Within GGA-PBEsol, the point defect C_i in alpha-Ge (experimental lattice parameters, charge state 0, Cs symmetry) (remark: the ground state's spin is unsure) is found to have a shortest C–Ge bond length at the defect (64-site supercell, single k-point) of 1.849 Å.